First-principles data

an orthorhombic (Pca2_1) Hf0.5Zr0.5O2(001) ferroelectric capacitor with Mo(110) electrodes at zero bias (8 cation planes thick, ordered alloy, at -1% biaxial strain, bcc Mo strained to fit the film, abrupt single-domain model, polarization counted from cubic fluorite, planes counted from the interface that the polarization points away from) was studied in r2SCAN+rVV10 (remark: not checked against measurements), where its out-of-plane polar cation–anion displacement δ_z in cation plane 2 equals 0.28 Å, its out-of-plane polar cation–anion displacement δ_z in cation plane 3 equals 0.30 Å, its out-of-plane polar cation–anion displacement δ_z in cation plane 4 equals 0.30 Å, its out-of-plane polar cation–anion displacement δ_z in cation plane 5 equals 0.30 Å, its out-of-plane polar cation–anion displacement δ_z in cation plane 6 equals 0.31 Å and its out-of-plane polar cation–anion displacement δ_z in cation plane 7 equals 0.31 Å.